SnPb₆Te₇ in R-3 by SevenNet-0 (machine-learned potential) -> E_form -0.4 eV per atom
MgSiN₂ in P-6m2 by SevenNet-l3i5 (machine-learned potential) (remark: doubtful: it includes the strain energy of another functional's geometry) -> E_form 0.3 eV per atom
Sn₂SSe₂Te in P3m1 by rev-vdW-DF2 -> E_form -0.2 eV per atom
Zr₂CaBaO₆ in P4/mmm by RPBE (remark: doubtful: it includes the strain energy of another functional's geometry) -> E_form -3.0 eV per atom
AgLiB₂C₂ in P-3m1 by MACE-MPA-0 (machine-learned potential) -> E_form 0.0 eV per atom
W₃Ta₂CN₄ in P-6m2 by r2SCAN -> E_form -0.5 eV per atom
L12 Ir₃Ta in Pm-3m by SevenNet-l3i5 (machine-learned potential) -> E_form -0.7 eV per atom
Bi₂W₃Zr₃ in R32 by optB86b-vdW (remark: doubtful: it includes the strain energy of another functional's geometry) -> E_form 0.3 eV per atom
PbSnSi in Pm by LAK (remark: doubtful: it includes the strain energy of another functional's geometry) -> E_form 0.3 eV per atom
Zr₂BaSrO₆ in Pmm2 by MACE-MPA-0+D3(BJ) (machine-learned potential) -> E_form -3.5 eV per atom
ZrHf₂SiO₈ in I-4m2 by LAK -> E_form -3.5 eV per atom
Bi₄O₃Se₃ in C2 by r2SCAN+D3(BJ)-ATM -> E_form -0.7 eV per atom
In₂TeN in R-3m by SevenNet-0 (machine-learned potential) -> E_form 0.3 eV per atom
InGa2AlP4 in Cm by PET-MAD-S 1.6 (machine-learned potential) -> E_form -0.5 eV per atom
InCo₂Lu₆ in Immm by PBE -> E_form -0.3 eV per atom
CrCuAsI in R3m by PBE -> E_form 0.1 eV per atom
Ti₂SnSiO₈ in Cmm2 by PBEsol -> E_form -2.6 eV per atom
In3AlGaN2Sb3 in Cm by PBE -> E_form 0.0 eV per atom
Sn4S5Se3 in Cm by PET-MAD-S 1.6 (machine-learned potential) -> E_form -0.5 eV per atom
MgSnO2 in P4/nmm by LDA (remark: doubtful: it includes the strain energy of another functional's geometry) -> E_form -2.0 eV per atom
ordered Ge₀.₅Si₀.₅O₂ in Cc by PBEsol -> E_form -2.3 eV per atom
InBa₂SbO₆ in R-3 by PBE -> E_form -2.1 eV per atom
ordered Hg₀.₈Zn₀.₂S in I-4m2 by PET-MAD-S 1.6 (machine-learned potential) -> E_form -0.4 eV per atom
PbSiAs₂ in R3m by PET-MAD-S 1.6+D3(BJ) (machine-learned potential) -> E_form 0.0 eV per atom
AgRb₂SbO₄ in P2₁/m by PBEsol -> E_form -1.3 eV per atom
RuScGe in P-62m by LDA -> E_form -0.8 eV per atom
MgCdSSe in P3m1 by MACE-MPA-0 (machine-learned potential) -> E_form -1.0 eV per atom
TiSiN₂O in Cc by PBEsol -> E_form -1.8 eV per atom
β-In₂Se₃ in R-3m by PET-OMat-S (machine-learned potential) (remark: doubtful: it includes the strain energy of another functional's geometry) -> E_form -0.5 eV per atom [expt.: In2Se3 (phase not stated): formation enthalpy = -82 kcal/mol (298 K)]
ordered HgSe₀.₅Te₀.₅ in P3m1 by LDA (remark: doubtful: it includes the strain energy of another functional's geometry) -> E_form -0.1 eV per atom
NbScAs₂ in P-6m2 by r2SCAN (remark: doubtful: it includes the strain energy of another functional's geometry) -> E_form -1.1 eV per atom
SnPbAs₂ in R3m by r2SCAN+D3(BJ) (remark: doubtful: it includes the strain energy of another functional's geometry) -> E_form 0.0 eV per atom